Calculated properties

orthorhombic CaYAlGe₂ (space group Pnma) | PBEsol | average volume per atom: 21 Å^3/atom
monoclinic Y₂Sc₄Si₆O₂₁ (space group P2₁/c) | r²SCAN | average volume per atom: 12 Å^3/atom
NaHg2InTe4 (space group I-4) | r²SCAN | average volume per atom: 37 Å^3/atom
rhombohedral Ag₅Cd₄Ga₉Te₂₀ (space group R3) | r²SCAN+rVV10 | average volume per atom: 31 Å^3/atom
VFe5AlSi3 (space group R3m) | r²SCAN | average volume per atom: 11 Å^3/atom
monoclinic BNH (space group Cm) | r²SCAN+rVV10 | average volume per atom: 9 Å^3/atom
rhombohedral ZnPtO₃ (space group R3c) | r²SCAN | average volume per atom: 11 Å^3/atom
AgGaAl2Sb2Te2 (space group P-4m2) | r²SCAN+rVV10 | average volume per atom: 30 Å^3/atom